Calculated properties

| Compound | System | Theory | Remark | ¹⁷O quadrupole coupling constant (C_Q) [MHz] | EFG asymmetry parameter η |
|---|---|---|---|---|---|
| amorphous InGaZnO₄ | O atom (of a hydroxyl; neighbours Zn at 1.96 Å (which has 4 O), Ga at 2.08 Å (5 O), Zn at 2.31 Å (5 O); H at 0.970 Å; 0.97 Å from the defect) at interstitial H (charge -1; as a hydroxyl; nearest metals Zn at 2.4 Å, Ga at 2.4 Å, Zn at 2.7 Å, In at 3.1 Å and In at 3.3 Å) | HSE06 on r2SCAN geometries | such values missed their lab check; a learned potential made the glass; metals trap two of the electrons, and in HSE06 such forms are almost never as stable as charge +1; includes a lasting rearrangement of the glass | -6.71 | 0.29 |